DFT results

Crystal  System  Theory  Remark  ⁹¹Zr anisotropic hyperfine coupling constant b (A∥ = a + 2b) [MHz]
monoclinic zirconium(IV) oxide  nearest-neighbor Cl_O–Ga_Zr pair, charge -1, spin 1/2, on the O site with 3 Zr at a mean 2.09 Å, about C1 symmetry, nucleus: Zr with 7 O at 2.03 to 2.32 Å, 3.97 Å from the atom with the most spin  PBEsol on HSE06 geometries  hardly checked against measurements for such a metal; this charge is never the stable one; the orbital term is left out, and may be large; the isotropic part lacks core polarization  1.19